We ran PET-OMat-S (machine-learned potential) on La2VWN4 (Pmmm) (3 + 3 superlattice) and found that its arithmetic mean of the Voigt and Reuss shear moduli is 117.2 GPa, its VRH Young's modulus is 285.0 GPa, its Poisson's ratio (Voigt–Reuss–Hill average) is 0.216, its polycrystalline longitudinal sound velocity is 6.221 km/s, its polycrystalline transverse sound velocity is 3.744 km/s and its elastic Debye temperature θ_D is 510.0 K.